First-principles data

HSE06 on r²SCAN geometries run on amorphous In-Ga-Zn oxide (In:Ga:Zn = 3:1:1), O atom (bonded to 3 In at 2.02 to 2.11 Å), defect-free, quenched sample 7 (remark: such values missed their lab check; a learned potential made the glass) finished: ¹⁷O quadrupole coupling constant (C_Q) = 5.32 MHz
HSE06 on r²SCAN geometries run on a-In-Ga-O (cation ratio In:Ga = 2:1), O atom (bonded to 2 In and 2 Ga; to 3 In and 2 Ga without the defect; 2.85 Å from the defect) at interstitial H (charge -1; as a hydroxyl; nearest metals Ga at 2.6 Å, In at 2.7 Å, In at 2.7 Å, In at 2.8 Å and Ga at 3.0 Å) (remark: such values missed their lab check; a learned potential made the glass; it may ionize in a larger cell; metals trap two of the electrons, and in HSE06 such forms are almost never as stable as charge +1) finished: ¹⁷O quadrupole coupling constant (C_Q) = -3.23 MHz
r2SCAN run on a-In-Zn-O (cation ratio In:Zn = 1:2), O atom (neighbours Zn at 1.91 Å (which has 4 O), In at 2.09 Å (5 O), In at 2.21 Å (5 O), In at 2.46 Å (5 O); 2.91 Å from the defect) at an O vacancy holding one H (charge +1; as H on metal; the missing O was bonded to 3 In and 2 Zn; nearest metals Zn at 1.9 Å, In at 2.1 Å, In at 2.5 Å, In at 2.7 Å and Zn at 2.7 Å) (remark: such values missed their lab check; a learned potential made the glass) finished: ¹⁷O quadrupole coupling constant (C_Q) = -3.86 MHz, EFG asymmetry parameter η = 0.86
r2SCAN run on amorphous multicomponent oxide with In, Ga and Zn cations in a mole ratio of 2:3:1, O atom (bonded to 2 In and 1 Ga; 3.69 Å from the defect) at interstitial H (charge +1; as a hydroxyl; nearest metals Ga at 2.3 Å, Ga at 2.6 Å, In at 2.6 Å, In at 3.0 Å and Ga at 3.0 Å) (remark: such values missed their lab check; a learned potential made the glass) finished: ¹⁷O quadrupole coupling constant (C_Q) = 5.46 MHz, EFG asymmetry parameter η = 0.33
r2SCAN run on a-In-Zn-O (cation ratio In:Zn = 1:1), O atom (bonded to 1 In and 3 Zn; 3.23 Å from the defect) at an O vacancy with one H 4.6 Å away (charge -1; as H on metal; the missing O was bonded to 3 In and 1 Zn; the metals nearest to the vacant site are In at 1.7 Å, In at 2.3 Å, In at 2.5 Å, In at 2.5 Å and Zn at 3.5 Å) (remark: such values missed their lab check; a learned potential made the glass; it may ionize in a larger cell; metals trap two of the electrons, and in HSE06 such forms are almost never as stable as charge +1) finished: ¹⁷O quadrupole coupling constant (C_Q) = 3.16 MHz, EFG asymmetry parameter η = 0.50
r2SCAN run on amorphous multicomponent oxide with In, Ga and Zn cations in a mole ratio of 5:1:3, O atom (bonded to 2 In and 2 Zn; 3.28 Å from the defect) at an O vacancy (charge 0; the missing O was bonded to 1 In, 1 Ga and 1 Zn; nearest metals Ga at 1.4 Å, Zn at 1.6 Å, In at 2.1 Å, Zn at 3.3 Å and Zn at 3.4 Å) (remark: such values missed their lab check; a learned potential made the glass) finished: ¹⁷O quadrupole coupling constant (C_Q) = -1.19 MHz, EFG asymmetry parameter η = 0.16
HSE06 on r²SCAN geometries run on amorphous In-Ga oxide (In:Ga = 1:1), O atom (bonded to 3 In and 1 Ga at 1.87 to 2.31 Å), defect-free, quenched sample 7 (remark: such values missed their lab check; a learned potential made the glass) finished: ¹⁷O quadrupole coupling constant (C_Q) = 2.17 MHz
r2SCAN run on amorphous multicomponent oxide with In, Ga and Zn cations in a mole ratio of 1:3:6, O atom (bonded to 1 In, 1 Ga and 2 Zn; 3.19 Å from the defect) at interstitial H (charge -1; as H on metal; nearest metals Zn at 1.7 Å, Zn at 1.8 Å, Zn at 1.9 Å, Zn at 2.4 Å and Ga at 3.1 Å) (remark: such values missed their lab check; a learned potential made the glass; usually not the lowest form at this charge; includes a lasting rearrangement of the glass) finished: ¹⁷O quadrupole coupling constant (C_Q) = 2.22 MHz, EFG asymmetry parameter η = 0.17
LAK on r²SCAN geometries run on amorphous multicomponent oxide with In, Ga and Zn cations in a mole ratio of 5:1:6, O atom (bonded to 2 In and 1 Zn; 3.92 Å from the defect) at an O vacancy holding two H (charge 0; as one H on metal and a hydroxyl; the missing O was bonded to 2 In and 1 Ga; nearest metals Ga at 1.9 Å, In at 2.3 Å, In at 2.5 Å, Zn at 3.2 Å and Zn at 3.8 Å) (remark: such values missed their lab check; a learned potential made the glass; it may ionize in a larger cell; the sign means little, as η is near 1) finished: ¹⁷O quadrupole coupling constant (C_Q) = 4.33 MHz
HSE06 on r²SCAN geometries run on amorphous multicomponent oxide with In, Ga and Zn cations in a mole ratio of 1:3:2, O atom (bonded to 1 In and 2 Ga at 1.85 to 2.17 Å), defect-free, melt-quenched sample 6 (remark: such values missed their lab check; a learned potential made the glass) finished: ¹⁷O quadrupole coupling constant (C_Q) = 5.08 MHz
r2SCAN run on a-In-Ga-O (cation ratio In:Ga = 3:1), O atom (bonded to 1 In and 2 Ga at 1.82 to 2.14 Å), defect-free, melt-quenched sample 5 (remark: such values missed their lab check; a learned potential made the glass) finished: ¹⁷O quadrupole coupling constant (C_Q) = 5.68 MHz, EFG asymmetry parameter η = 0.43
HSE06 on r²SCAN geometries run on amorphous multicomponent oxide with In, Ga and Zn cations in a mole ratio of 2:1:3, O atom (bonded to 2 In and 2 Zn; 2.98 Å from the defect) at interstitial H (charge -1; as H on metal; nearest metals Zn at 1.7 Å, Zn at 1.7 Å, Zn at 2.5 Å, Zn at 2.7 Å and In at 3.0 Å) (remark: such values missed their lab check; a learned potential made the glass; usually not the lowest form at this charge; includes a lasting rearrangement of the glass) finished: ¹⁷O quadrupole coupling constant (C_Q) = 2.50 MHz